Computed values

Crystal & Space group & Method & Result \\
\hline
GdTa$_2$B$_6$ & P6/mmm & DFT-PBE & site magnetic moment (max.) 6.85 μ_B; μ_0M_s 0.00 T; abs(P(E$_F$)) 0.0 %; FM stabilisation energy against the most favourable competing order -1 meV per magnetic atom \\
BaAl$_2$GeSe$_6$ & P1 & HSEsol & atomic volume 26.2 Å³ per atom \\